DFT results

GaN, W_i center, spin-polarized, total moment 2 μB at charge state +2 and 1 μB at charge state +1, not the lowest-energy structure but a metastable one at charge state +1; r²SCAN + one-dimensional multiphonon theory with HSE06 coupling (remark: from an extrapolated curve; near or past the s-wave limit, so it only shows fast capture; such values missed their lab check badly, and real capture can be far faster); direct multiphonon electron capture cross-section at room temperature, charge state +2 3.8e-14 cm²
baddeleyite-type HfO2, Re_Hf center, total magnetization (μB): 2 for q = +1, 3 for q = 0; HSE06 + one-dimensional multiphonon theory (remark: a lower electronic state was found; other routes probably dominate; depends on where the coupling is taken; such values missed their lab check badly, and real capture can be far faster); direct multiphonon electron capture cross-section at room temperature, charge state +1 1.4e-16 cm²; direct multiphonon electron capture cross-section at 150 K, charge state +1 8.4e-17 cm²; direct multiphonon electron capture cross-section at 450 K, charge state +1 2.7e-16 cm²; Cn (300 K, direct multiphonon capture, defect charge q = +1 before capture) 1.3e-09 cm³/s; apparent activation energy for thermally activated electron capture, from σn(T) near 300 K, capture at charge +1 0.04 eV